Simulation summary

At the hybrid DFT (HSE06) level, a neutral Rh vacancy in Mg3RhAg2 [P-3m1] (48-atom cell, from the pure elements) (remark: doubtful: it includes the strain energy of another functional's geometry) shows a formation enthalpy of 1.46 eV.
At the DFT (r2SCAN) level, a neutral Al vacancy in Zr2VAl3 [R-3m] (24-atom cell, from the pure elements) shows a formation enthalpy of 2.96 eV.
At the r2SCAN+SOC level, a neutral Al antisite on the Pt site in BaPtAl2 [No. 63] (pure-element reservoirs, 32-atom supercell) shows a formation enthalpy of 2.48 eV.
According to hybrid DFT (HSE06), a neutral C antisite on the B site in YRhBC [No. 129] (pure-element reservoirs, 32-atom supercell) (remark: doubtful: it includes the strain energy of another functional's geometry) has a formation enthalpy of 0.74 eV.